rhombohedral Ta$_{3}$Mo$_{4}$ (R3m, rhombohedral) by MACE-MPA-0 (machine-learned potential) → arithmetic mean of the Voigt and Reuss shear moduli 95.52 GPa, Young's modulus (Voigt–Reuss–Hill average) 258.1 GPa, single-crystal elastic constant C11 408.9 GPa, single-crystal elastic constant C12 216.7 GPa, single-crystal elastic constant C13 242.2 GPa, single-crystal elastic constant C33 377.9 GPa
CuCNS (P63mc) by PBEsol → formation energy 0.14 eV/atom
monoclinic LaLu$_{3}$N$_{2}$Se$_{2}$F$_{2}$ (Cm, monoclinic) by PBEsol → static dielectric constant κ 15.3
half-Heusler ZrIrAs (F-43m) by HSE06 → calculated minimum direct band gap 1.214 eV